Computed values

Formula & Method & ΔE relative to C2221 [meV per atom] \\
\hline
stishovite (SiO2) & DFT-LDA & -62.40 \\